Simulation summary

Ti2TaMoSi4 (Pmm2) / LDA / average DOS within approximately ±0.4 eV of the Fermi level: 0.519 states/eV per atom
NaLaO2 (I41/amd), (110) surface, 10.2 Å film / PBE+rVV10L (remark: doubtful: it includes the strain energy of another functional's geometry) / surface energy per unit area: 1.3 J/m^2
Ga2AsSb(11-20) slab (R3m), thickness t = 4.2 Å / GGA-PBEsol / average distance from each atom to its closest neighbor: 2.478 Å / slab thickness between the outermost nuclei: 2.917 Å / minimum interatomic distance: 2.398 Å
MgZnO2 (P4/mmm) / PBE0@PBE / computed band-gap energy: 4.0 eV; vs observed: Mg0.5Zn0.5O (alloy): band gap = 4.5 eV (film)
Sr2CuO3(001) slab (Immm), thickness t = 18.8 Å / GGA-PBE / vacuum work function: 2.0 eV
SnCuO2 (P4mm), isolated sheet, N = 4 layers / PBE+D3(BJ) / average distance from each atom to its closest neighbor: 2.030 Å / vertical height h between the lowest and highest atoms: 14.10 Å / average interlayer spacing: 4.188 Å
Sc3In2GaN6 (C2/m) / PET-OMAD-S (machine-learned potential) / polycrystalline transverse sound velocity: 4.041 km/s / θ_D from the mean sound velocity: 596.3 K
AgCoNiAl3 (P3m1) / r²SCAN (remark: doubtful: it includes the strain energy of another functional's geometry) / enthalpy of formation: -0.3 eV/atom
FeCoNi (I4mm), (100) surface, 6.1 Å film / GGA-PBEsol / average DOS within approximately ±0.2 eV of the Fermi level: 1.026 states/eV per atom / spin polarisation of the electronic states near the Fermi level: -66.94 % / maximum atom-resolved spin moment: 2.842 Bohr magnetons
CsCrAs2Te7 (C2) / GGA-PBE (remark: doubtful: the gap is so narrow that the bands may be inverted) / effective mass of electrons: 0.27 m_0
Ge4Si3C(11-20) slab (P3m1), thickness t = 9.5 Å / PBE+rVV10L (remark: doubtful: it includes the strain energy of another functional's geometry) / surface energy per unit area: 0.8 J/m^2
PtFe3, slab cut parallel to the (111) plane, roughly 8 Å in thickness, outermost Pt sites occupied by Au / GGA-PBEsol / net spin moment: 2.1 μ_B/atom